Computed values

According to ωB97M-V//r2SCAN+rVV10, the reaction O-H* + O-SiH2(NEt2)* → (O)2SiH2* + HNEt2 (later ligand exchange; following O-H* + SiH2(NEt2)2 → O-SiH2(NEt2)* + HNEt2; the grafted Si is bonded to one O of the surface) on amorphous SiO2 with 4.1 OH groups per square nanometer (surface cell area 1.45 nm²) (remark: not checked against measurements; may be largely strain; one patch of a glass that a learned potential made) has an energy change of reaction, final state = separated products of 0.24 eV, a ΔE(ads. products), pre-desorption reaction energy of -0.38 eV and an energy cost of desorbing the gaseous product from the surface of 0.62 eV.

At the r2SCAN level, a Zn atom (bonded to 3 O; to 4 O without the defect; 1.71 Å from the defect) at an O vacancy (charge 0; the missing O was bonded to 1 In and 2 Zn; nearest metals In at 1.7 Å, Zn at 1.7 Å, Zn at 2.9 Å, Ga at 3.1 Å and Ga at 3.3 Å) in amorphous InGaZnO4 with a low mass density of 5.24 g cm⁻³ (remark: not checked against measurements; a learned potential made the glass; with the core hole its sign may differ) shows a ΔE_B(Zn 1s, initial state) with respect to the pristine-film Zn average of 0.70 eV and a Zn 1s binding energy shift in the initial-state approximation, relative to the same atom without the defect of 0.65 eV.

According to r2SCAN+rVV10, dichlorobis(cyclopentadienyl)hafnium adsorbed on a full inhibitor layer of bis(dimethylamino)dimethylsilane (bound by SiMe2(NMe2)2 + H* → SiC4H12N* + C2H7N; 1.7 per nm²), less one molecule per cell, on amorphous HfO2 surface bearing 6.7 OH groups per nm² (1.19 nm² surface unit cell) (remark: not checked against measurements; one patch of a glass that a learned potential made) has an energy of molecular adsorption, with negative values meaning bound of -1.31 eV.

According to r2SCAN+rVV10, a free-standing ZrO2 slab (parent phase: polar orthorhombic Pca21, orientation: (001), cation layers: 4) (polar c axis, 2 O replaced by 2 F apiece on each surface per 27 Å² cell, faces labeled by the as-cut polarization) (remark: not checked against measurements; the film left that phase as it relaxed, and what it became depends on the search) has a relative change in interlayer spacing from the bulk value for cation layers 1 and 2 (layer 1 at the positive face of the polarisation) of 11.0 %, a relative change in interlayer spacing from the bulk value for cation layers 2 and 3 (layer 1 at the positive face of the polarisation) of -7.6 % and a relative change in interlayer spacing from the bulk value for cation layers 3 and 4 (layer 1 at the positive face of the polarisation) of 11.0 %.

At the r2SCAN+rVV10 level, the band of the bend of CH bonded to two C and Ru (mixed with the skeletal bend at CH bonded to two C and Ru; the 5th highest in wavenumber of 7 such; one mode per cell) at the reacting site after the step aniline → NHPh* + H* (aniline dissociates at a bond to H) on bare Ru(0001) (1.0 nm² cell) (remark: the product may have lower forms) shows a share of the assigned vibration in the band of 75 %.